Q: What does r2SCAN+rVV10 give for the 119Sn Mössbauer resonance in monoclinic Na$_2$Sn$_5$Br$_{12}$ (space group C2/m, no. 12)?
A: The mean isomer shift against CaSnO3 or SnO2 is 3.94 mm/s.

Task: estimate the DFT-r2SCAN result for the 119Sn Mössbauer resonance in monoclinic Sr$_2$GaSn$_3$ (space group Cm, no. 8).
Answer: mean isomer shift against CaSnO3 or SnO2 2.18 mm/s

Task: estimate the DFT-r2SCAN result for the 119Sn Mössbauer resonance in tetragonal Sr$_2$Pd$_4$Sn$_3$Si (space group P$\bar{4}$m2, no. 115).
Answer: mean isomer shift against CaSnO3 or SnO2 1.84 mm/s

Q: What does DFT-r2SCAN give for the 119Sn Mössbauer spectrum of Ba3Mg3Sn8 (space group Immm)?
A: The mean isomer shift against CaSnO3 or SnO2 is 2.30 mm/s.

Q: What does DFT-r2SCAN give for the 119Sn Mössbauer resonance in hexagonal IrSn (space group P6/mmm, no. 191)?
A: The mean isomer shift against CaSnO3 or SnO2 is 1.60 mm/s.

Task: estimate the DFT-r2SCAN result for the 119Sn Mössbauer resonance in monoclinic Ca$_4$Ga$_2$Sn$_5$ (space group P2/m, no. 10).
Answer: mean isomer shift against CaSnO3 or SnO2 2.26 mm/s

Task: estimate the r2SCAN+rVV10 result for the 119Sn Mössbauer spectrum of Sn2(BF4)F3 (space group Pnma).
Answer: mean isomer shift against CaSnO3 or SnO2 3.65 mm/s

Q: What does DFT-r2SCAN give for the 119Sn Mössbauer resonance in tetragonal La$_2$Ni$_3$CuSn$_4$ (space group P$\bar{4}$m2, no. 115)?
A: The mean isomer shift against CaSnO3 or SnO2 is 1.71 mm/s.

Q: What does DFT-r2SCAN give for the 119Sn Mössbauer resonance in tetragonal Ba$_2$MgAl$_3$Sn$_4$ (space group P$\bar{4}$m2, no. 115)?
A: The mean isomer shift against CaSnO3 or SnO2 is 2.03 mm/s.

Task: estimate the DFT-r2SCAN result for the 119Sn Mössbauer resonance in monoclinic CaPdSn$_4$ (space group P2$_1$/m, no. 11).
Answer: mean isomer shift against CaSnO3 or SnO2 2.41 mm/s

Q: What does r2SCAN+rVV10 give for the 119Sn Mössbauer resonance in orthorhombic Sn$_3$Se$_3$S (space group Cmcm, no. 63)?
A: The mean isomer shift against CaSnO3 or SnO2 is 2.94 mm/s.

Q: What does DFT-r2SCAN give for the 119Sn Mössbauer resonance in tetragonal NaSn$_5$ (space group P$\bar{4}$2$_1$m, no. 113)?
A: The mean isomer shift against CaSnO3 or SnO2 is 2.25 mm/s.

Q: What does DFT-r2SCAN give for the 119Sn Mössbauer resonance in monoclinic Y$_3$NiSn$_3$ (space group C2/m, no. 12)?
A: The mean isomer shift against CaSnO3 or SnO2 is 1.81 mm/s.

Task: estimate the DFT-r2SCAN result for the 119Sn Mössbauer spectrum of Ba2CaPt4Sn3 (space group P-4m2).
Answer: mean isomer shift against CaSnO3 or SnO2 1.74 mm/s

Task: estimate the DFT-r2SCAN result for the 119Sn Mössbauer resonance in monoclinic Zr$_2$Sn$_3$ (space group C2/m, no. 12).
Answer: mean isomer shift against CaSnO3 or SnO2 2.04 mm/s

Task: estimate the DFT-r2SCAN result for the 119Sn Mössbauer resonance in tetragonal La$_2$Ni$_3$RuSn$_4$ (space group P$\bar{4}$m2, no. 115).
Answer: mean isomer shift against CaSnO3 or SnO2 1.69 mm/s